{"compound": "F2 H1 Mg1 Rb1", "space_group": "P63/mmc", "method": "HSE06", "calculated band gap [eV]": 5.87}
{"compound": "2H-CuScO2", "space_group": "P63/mmc", "method": "r²SCAN", "calculated band gap [eV]": 2.57, "expt.": "CuScO2 (phase not stated): optical gap = 3.3 eV"}
{"compound": "Ba1 Ge1 O6 Sr1 Ti1", "space_group": "Pmmm", "method": "HSE06", "calculated band gap [eV]": 3.90}
{"compound": "S2 Se1 Zr2", "space_group": "Immm", "method": "r²SCAN", "calculated band gap [eV]": 0.00}
{"compound": "Ag1 Cu1 H2 Pd2", "space_group": "Cmmm", "method": "r²SCAN", "calculated band gap [eV]": 0.00}
{"compound": "Br3 Ca1 In1", "space_group": "Cmcm", "method": "HSE06", "calculated band gap [eV]": 3.70}
{"compound": "PbY4Ge3O14", "space_group": "R-3m", "method": "DD-r2SCANH with spin-orbit coupling", "calculated band gap [eV]": 4.77}
{"compound": "Hf1 S1 Se1", "space_group": "P3m1", "method": "HSE06", "calculated band gap [eV]": 1.43}
{"compound": "Hg2 K1 La1 Se4", "space_group": "P-3m1", "method": "DD-r2SCANH with spin-orbit coupling", "calculated band gap [eV]": 1.13}
{"compound": "Cu3 Pd1 Ta1 Te4", "space_group": "P-43m", "method": "HSE06", "calculated band gap [eV]": 1.56}
{"compound": "Al4 Ba1 O7", "space_group": "C2/c", "method": "r²SCAN", "calculated band gap [eV]": 4.35}
{"compound": "MoAsTe", "space_group": "P63/mmc", "method": "HSE06", "calculated band gap [eV]": 1.01}
{"compound": "Al4 As2 O9", "space_group": "P-3c1", "method": "HSE06", "calculated band gap [eV]": 5.54}
{"compound": "O6 Po1 Ti2", "space_group": "P-31m", "method": "r2SCAN+rVV10", "calculated band gap [eV]": 1.65}
{"compound": "ordered Hg0.5Zn0.5Cl2", "space_group": "P-42c", "method": "HSE06+D3", "calculated band gap [eV]": 3.93}
{"compound": "B2 S1 Zr2", "space_group": "P-6m2", "method": "r2SCAN+rVV10", "calculated band gap [eV]": 0.00}